a mean-field microkinetic model on rev-vdW-DF2 (worse than guessing on published processes) predicts that thermal ALD of Rh on Rh(211) from Rh(C2H4)2Cp, then H2 (doses: 10 Pa for 2 s then 100 Pa for 10 s, with 5 s purges) (remark: this model missed its lab check; every site acts as a step edge in the model; the precursor already loosens a ligand as it lands; the model has no sink for the precursor's carbon, so any that stays limits growth; rests on which adsorbates are assumed to crowd each other; the precursor may go on decomposing, so the real window may end far lower; the film may be impure) has a lower limit of the ALD temperature window (scanned from 50 to 400 °C) of 300 °C.
a mean-field microkinetic model on r2SCAN+rVV10//rev-vdW-DF2 (worse than guessing on published processes) predicts that thermal ALD of Ru on Ru(10-15) from Ru(EtCp)2, then O2, then H2 (doses: 10 Pa for 2 s then 100 Pa for 10 s then 100 Pa for 10 s, with 5 s purges) (remark: this model missed its lab check; every site acts as a step edge in the model; the precursor already loosens a ligand as it lands; the model has no sink for the precursor's carbon, so any that stays limits growth) has a lower limit of the ALD temperature window (scanned from 50 to 400 °C) of 200 °C.
a mean-field microkinetic model on rev-vdW-DF2 (worse than guessing on published processes) predicts that Ir growth on Ir(111) by thermal ALD with alternating Ir(EtCp)(chd) and N2H4 pulses (doses: 10 Pa for 2 s then 100 Pa for 10 s, with 5 s purges, chd: 1,3-cyclohexadiene) (remark: this model missed its lab check; the model has no sink for the precursor's carbon, so any that stays limits growth; the precursor may go on decomposing, so the real window may end far lower; the film may be impure) has a lower limit of the ALD temperature window (scanned from 50 to 400 °C) of 375 °C.
a mean-field microkinetic model on optB88-vdW//rev-vdW-DF2 (worse than guessing on published processes) predicts that the thermal ALD cycle MoI4 / purge / Si2H6 / purge for Mo on Mo(110) (doses: 10 Pa for 2 s then 100 Pa for 10 s, with 5 s purges) (remark: this model missed its lab check) has a lower limit of the ALD temperature window (scanned from 50 to 400 °C) of 250 °C and an ALD window upper limit (scan range 50–400 °C) of 300 °C.